Computed values

| Crystal | Space group | System | Method | Remark | Density of states within about 0.4 eV of the Fermi level [states/eV per atom] |
|---|---|---|---|---|---|
| Zn2C | Pnnm | lithium on the zinc site (Li_Zn), 1 in 16 | AM05 | - | 0.145 |
| Ta3ZrC4 | P21/m | neutral vacancy on the carbon sublattice (V_C) (next to 5 Ta and 1 Zr), 32-atom cell | r²SCAN | - | 0.298 |
| Pt4MoNbSi6 | Pm | zinc on the platinum site (Zn_Pt) (site 3 of 4), 1 in 8 | PBEsol | - | 0.215 |
| Sn6Ge3Si5 | P1 | aluminum on the tin site (Al_Sn) (site 5 of 6), 1 in 12 | r²SCAN | doubtful | 0.091 |